ordered RbYbSb₀.₅As₀.₅ [P4mm] | r²SCAN+rVV10 | band centre from the valence band top (filled shells, Sb 5s) -9.30 eV | electrons per atom (filled shells, Sb 5p) 4.1 | band centre from the valence band top (filled shells, Sb 5p) -2.37 eV | electrons per atom (filled shells, As 4s) 1.5 | band centre from the valence band top (filled shells, As 4s) -10.66 eV | electrons per atom (filled shells, As 4p) 4.1
Na₃Sr₃Sb₂As [P-62m] | HSE06 | calculated least direct gap 1.67 eV | calculated band gap with spin-orbit coupling 1.57 eV | calculated least direct gap with spin-orbit coupling 1.57 eV
Ba₃ZnGe₂O₈ [P-3m1] | r2SCAN | mean electron mass 0.39 electron masses
Sc₃Pd₂Si₄ [C2/m] | r2SCAN | interband ε2 (0.5 eV) 51 | interband ε2 (0.75 eV) 34 | interband ε2 (1 eV) 28 | interband ε2 (1.25 eV) 24 | interband ε2 (1.5 eV) 21 | interband ε2 (2 eV) 20
Hf₂Cu [C2/m] | r2SCAN | width of hyperbolic range 0.00 eV | mean interband ε2 from 800 to 2500 nm 40
MgCoZn11 [C2/m] | r2SCAN | states at the Fermi level 0.36 per eV per atom
Cu₂CoTi₃(PO₄)₆ [P1] | r²SCAN+U | mean Bader charge (Cu) 1.37 e | mean Bader charge (Co) 1.54 e | mean Bader charge (Ti) 2.48 e | mean Bader charge (P) 3.90 e | mean Bader charge (O) -1.46 e
Y2FePt3Si4 [P-4m2] | r2SCAN | calculated band gap with spin-orbit coupling 0.00 eV